Simulation summary

* rutile (TiO₂), vacancy on the oxygen sublattice (VO), charge 0, spin 1, about C1 symmetry, nucleus: O with 3 Ti at 1.87 to 2.00 Å, 4.04 Å from the atom with the most spin: HSE (remark: the sign means little, as η is near 1) ¹⁷O quadrupole coupling constant -1.32 MHz, asymmetry of the EFG tensor 0.97
* InGaZnO₄ with an amorphous structure, Ga atom (bonded to 4 O; 3.07 Å from the defect) at an O vacancy holding one H (charge +1; as H on metal; the missing O was bonded to 1 In, 1 Ga and 2 Zn; nearest metals Ga at 2.0 Å, Zn at 2.2 Å, Zn at 2.4 Å, In at 3.0 Å and Ga at 3.1 Å): LAK on r2SCAN geometries (remark: such values missed their lab check; a learned potential made the glass) ⁷¹Ga NMR quadrupolar coupling parameter C_Q -14.4 MHz